DFT results

Q: What does r²SCAN+rVV10 give for the reaction P=O + HCl → P(Cl)-OH of one molecule with one P=O bond in Si32P4O74 model of phosphosilicate glass with one phosphorus atom per eight silicon atoms (at one 1.45 Å bond picked for a low transition state, with the attacked P bonded to 4 O, and the double bond's O to 1 P, in the product) (remark: the glass is a bond-switching model)?
A: The P–O distance for the attacked P and the double-bonded O is 1.62 angstrom, the P–Cl distance (attacked atom to the molecule's Cl) is 2.21 angstrom, the distance of the transferred hydrogen atom from the molecule's chlorine atom is 2.53 angstrom and the distance from the double bond's O to the transferred H is 1.00 angstrom.